PBEsol gives BaNi2Si in Pmmn a Debye temperature from elastic constants of 252.3 K. r2SCAN predicts that CoMn2Zn in P4mm (biaxial ε_∥ = +1.5%, (100) plane) has an atomic volume of 13.7 Å3/atom. PBEsol predicts that AgMg2Sc in P4mm has a resistivity ρ at 300 K of 15.9 μΩ cm. r2SCAN gives BiCu3S4 in I-42m a ρ of 5.424 g/cc, an average nearest-neighbour interatomic distance of 2.321 angstrom, a cell length a of 5.470 angstrom, a lattice constant c of 10.80 angstrom and a ⟨d_NN⟩ (Cu site, 4-fold coordination) of 2.284 angstrom. LDA predicts that Hf2Pd2LiAg in Amm2 has an E_f of -0.46 eV per atom. PET-OMAD-S (machine-learned potential) predicts that ordered InP0.25As0.75 in P-4m2 (remark: without LO-TO splitting) has an ω_max(Γ) of 301 cm-1. PBEsol gives Ag3Ni5 in Cmmm (at the lattice parameters of Pd5Ag3) a spin polarisation in the vicinity of the Fermi level of -76.67 % and a maximum atom-resolved spin moment of 0.659 μ_B. PBEsol predicts that Hf5Pt3 in P-4m2 (under uniaxial strain of +3% in the [001] direction) (remark: without LO-TO splitting) has an ω_max(Γ) of 236 cm-1.